Simulation summary

r²SCAN run on Ba₂SrIn₄O₉ [R32, no. 155] (remark: doubtful: two programs disagree under PBEsol) finished: mean distance from Ba to its 3 nearest neighbours = 2.748 Å